the study of adsorption in HSE06+D4 (starting from r2SCAN+rVV10's structures) gives AgCuSnTe3(001) (P21/m, No. 11) (remark: at this coverage) a ΔE_ads(COOH) at the HSE06-D4 level of -0.17 eV. the study of adsorption in HSE06+D4 (starting from r2SCAN's structures) gives Ta2AuAl3(20-21) (P63/mmc, No. 194) a ΔE_ads(COOH) at the HSE06-D4 level of -2.64 eV, a HSE06-D4 relative adsorption energy ΔΔE_ads(COOH − HCOO) of 1.18 eV and a ΔE_ads(HCOO) at the HSE06-D4 level of -3.82 eV. the study of adsorption in HSE06+D4 (starting from r2SCAN's structures) predicts that LiAg3Au3(010) (Cmmm, No. 65) (remark: on one of two sides that nearly tie) has a ΔE_ads(COOH) at the HSE06-D4 level of -0.12 eV and a HSE06-D4 relative adsorption energy ΔΔE_ads(COOH − HCOO) of 0.987 eV. the study of adsorption in HSE06+D4 (starting from r2SCAN's structures) predicts that CaAg4Al2(110) (I4/mmm, No. 139) has a ΔE_ads(COOH) at the HSE06-D4 level of -1.53 eV, a HSE06-D4 relative adsorption energy ΔΔE_ads(COOH − HCOO) of 1.34 eV and a ΔE_ads(HCOO) at the HSE06-D4 level of -2.86 eV.